First-principles data

r2SCAN+rVV10//rev-vdW-DF2 gives the reaction SiHI2* → SiHI* + I* on Si-terminated ZrSi2(021) (axes c < a < b) (remark: the same calculation in rev-vdW-DF2 missed its lab check) an activation energy from the adsorbed reactant of 0.07 eV.
optB88-vdW//rev-vdW-DF2 predicts that the reaction CH2NH2* → CHNH2* + H* on Si-terminated IrSi(011) (axes b < a < c) (remark: the same calculation in rev-vdW-DF2 missed its lab check) has an activation energy from the adsorbed reactant of 0.74 eV.
rev-vdW-DF2 gives CH$_2$NH* → CH$_2$* + NH* on Ni(111) (remark: this method missed its lab check) an activation energy from the adsorbed reactant of 0.79 eV and an apparent activation energy relative to the gas-phase reactant of -0.56 eV.
rev-vdW-DF2 predicts that the formation of Al(CH$_3$CH(CH$_2$)CH$_3$)* and Me-amd* from the adsorbed Al(CH$_3$CH(CH$_2$)CH$_3$)(Me-amd) complex on aluminum/cobalt-terminated CoAl(110) (Me-amd: N,N'-dimethylacetamidinate) (remark: this method missed its lab check) has an activation energy from the adsorbed reactant of 0.20 eV.